Compound  Space group  Case  Theory  Remark  Electron band mass [m0]
TiSHCl  R3m  -  rVV10  -  1.69
HgSnSe  R3m  -  MVS  -  0.25
NaAl2S3I  Cm, no. 8  cell parameters taken from AgAl2S3I  LDA  -  0.35
KLiCrO4 (potassium lithium chromium oxide)  I-4, no. 82  biaxial ε∥ = +1%, (001) plane  vdW-DF-C09  doubtful  5.36